Crystal & System & Theory & Remark & Result \\
\hline
clean Mo(110) surface & reaction Hf(NMe2)4 → C8H23HfN4* + H* (by C-H scission; Hf(NMe2)4 = tetrakis(dimethylamido)hafnium) at a full inhibitor layer of 3-hexyne (bound by hexyne → C6H9* + ½ H2; 3.3 per nm²), 1.54 nm² cell, gas at 10 Pa & transition-state theory on r2SCAN+rVV10 & not checked against measurements; a product has no bond to the surface, and might desorb; with estimated vibrations & common logarithm of the rate coefficient for the reverse process (per second) at 250 °C -0.9 \\
amorphous HfO$_{2}$ surface bearing 6.7 OH groups per nm² & reaction O-H* + HfCp(NMe2)3 → O-Hf(C5H5)(NMe2)2* + HNMe2 (HfCp(NMe2)3 = (cyclopentadienyl)tris(dimethylamido)hafnium) at a full inhibitor layer of CF3COOH (bound by CF3COOH + OH* → C2O2F3* + H2O; 4.2 per nm²), 1.19 nm² cell, gas at 10 Pa & transition-state theory on r2SCAN+rVV10 & not checked against measurements; a surface atom is drawn up, over an unknown barrier; an unconfirmed saddle; one patch of a glass that a learned potential made; with estimated vibrations & common logarithm of the rate coefficient for the reverse process (per second) at 250 °C 3.7 \\
bare W(110) & reaction PhPO3H2 → C6H6O3P* + H* (by O-H scission; PhPO3H2 = phenylphosphonic acid), 1.13 nm² cell, gas at 10 Pa & transition-state theory on r2SCAN+rVV10 & this method missed its lab check on sticking probabilities & common logarithm of the rate coefficient for the reverse process (per second) at 250 °C -5.4; log10 of the reaction probability per impingement at T = 250 °C 0.0 \\
clean TiN(100) surface & reaction RuO4 → RuO3* + O* at a full inhibitor layer of pyridine (bound by pyridine → C5H4N* + ½ H2; 4.5 per nm²), 1.78 nm² cell, gas at 10 Pa & transition-state theory on r2SCAN+rVV10 & not checked against measurements; from a constrained structure, not a true saddle; its electronic state is in doubt; other bonds change too; with estimated vibrations & common logarithm of the rate coefficient for the reverse process (per second) at 250 °C -3.8 \\
amorphous Al$_{2}$O$_{3}$ surface bearing 7.2 OH groups per nm² & reaction O-H* + CoCp(CO)2 → O-Co(CO)2* + CpH (CoCp(CO)2 = dicarbonyl(cyclopentadienyl)cobalt), 1.11 nm² cell, gas at 10 Pa & transition-state theory on optB88-vdW//r2SCAN+rVV10 & r2SCAN+rVV10 missed its lab check on sticking probabilities; one patch of a glass that a learned potential made; the slab has a lower form & common logarithm of the rate coefficient for the reverse process (per second) at 250 °C 7.9; log10 of the reaction probability per impingement at T = 250 °C -8.2 \\
clean Ru(0001) surface & reaction HfCp(NMe2)3 → C11H22HfN3* + H* (by C-H scission; HfCp(NMe2)3 = (cyclopentadienyl)tris(dimethylamido)hafnium) at a full inhibitor layer of hexafluoroacetylacetone (enol) (bound by Hhfac → C5HO2F6* + ½ H2; 2.5 per nm²), less one molecule per cell,, 1.57 nm² cell, gas at 10 Pa & transition-state theory on r2SCAN+rVV10 & not checked against measurements; a product has no bond to the surface, and might desorb; with estimated vibrations & common logarithm of the rate coefficient for the reverse process (per second) at 250 °C 9.1 \\
clean Cu(111) surface & reaction C4H10O3P* + H2 → BuPO3H2 + H* at a full inhibitor layer of butylphosphonic acid (bound by BuPO3H2 → PC4H10O3* + ½ H2; 5.4 per nm²), 1.48 nm² cell, gas at 10 Pa & transition-state theory on rev-vdW-DF2//r2SCAN+rVV10 & r2SCAN+rVV10 missed its lab check on layers' densities and losses; the saddle may be that of another motion; the top comes before the co-reactant splits & common logarithm of the rate coefficient for the reverse process (per second) at 250 °C 1.4; log10 of the reaction probability per impingement at T = 250 °C -12.6 \\
amorphous Ta$_{2}$O$_{5}$ surface bearing 4.7 OH groups per nm² & reaction [C2H5O]* + Hf(NMe2)4 → NMe2* + [C2H5O]Hf(NMe2)3 (Hf(NMe2)4 = tetrakis(dimethylamido)hafnium) at a full inhibitor layer of ethanol (bound by EtOH + OH* → C2H5O* + H2O; 4.7 per nm²), 1.27 nm² cell, gas at 10 Pa & transition-state theory on r2SCAN+rVV10 & not checked against measurements; from a constrained structure, not a true saddle; in the adsorbed product the ligand only bridges to the surface; one patch of a glass that a learned potential made; the products lie above the transition state; the slab has a lower form; with estimated vibrations & common logarithm of the rate coefficient for the reverse process (per second) at 250 °C 3.6 \\
amorphous SiO$_{2}$ surface bearing 4.1 OH groups per nm² & reaction [C4H9O3P]H* + Hf(MeCp)2Me(OMe) → [C4H9O3P]Hf(MeCp)2(OMe)* + CH4 (Hf(MeCp)2Me(OMe) = methoxo(methyl)bis(methylcyclopentadienyl)hafnium) at a full inhibitor layer of butylphosphonic acid (bound by BuPO3H2 + OH* → PC4H10O3* + H2O; 3.4 per nm²), 1.45 nm² cell, gas at 10 Pa & transition-state theory on ωB97M-V//r2SCAN+rVV10 & not checked against measurements; a spectator ligand has slipped on or left its metal; from a constrained structure, not a true saddle; one patch of a glass that a learned potential made; the slab has a lower form; the top may be a constrained point on the way into the layer; with estimated vibrations & common logarithm of the rate coefficient for the reverse process (per second) at 250 °C -11.7 \\